Simulation summary

Crystal  Symmetry  Theory  Result
C10H18BrNO4S  P21  r2SCAN+rVV10  b-axis hole effective mass 2.9 m₀; mh* (∥ a) 31 m₀
C13H23BrO  P21  r2SCAN+rVV10  b-axis hole effective mass 15 m₀; hole effective mass at 9° from the a axis 38 m₀
NH4BAsO4F  Cc  r2SCAN+rVV10  b-axis hole effective mass 17 m₀; hole eff. mass (35° from [10−1]) 28 m₀; hole eff. mass (16° from [101]) 41 m₀
K2TiF5  Pnma  r2SCAN+U  b-axis hole effective mass 4.5 m₀
InZr2(PO4)3  R-3c  r2SCAN meta-GGA  in-plane (ab) hole effective mass 20 m₀; m*h,∥c 6.3 m₀
IrBrCl2  C2/m  r2SCAN+rVV10  hole eff. mass (14° from [10−1]) 0.94 m₀; b-axis hole effective mass 1.8 m₀; hole eff. mass (15° from [101]) 2.9 m₀
CaFeSnF6  P42nm  r2SCAN+U  in-plane (ab) hole effective mass 33 m₀; m*h,∥c 8.3 m₀
Mg2NF  R-3m  r2SCAN meta-GGA  in-plane (ab) hole effective mass 1.2 m₀